First-principles data

We ran r²SCAN on the recoil ejection of O from the surface of fluorinated α-Al₂O₃(0001), 15.3 F nm⁻² in bridging sites (θ = 25° from the outward normal, φ random over open azimuths, O with 4 O-Al surface bonds sitting 2.07 Å beneath the highest atom, 1.37 nm² cell, T = 0 K) and found that its mean oxygen-aluminum bond length to the surface before the kick is 1.91 Å, its net atomic charge from Bader analysis of the O atom about to be kicked is -1.66 e and its average net atomic charge (Bader) per Al atom bonded to it before the recoil is applied is 2.52 e.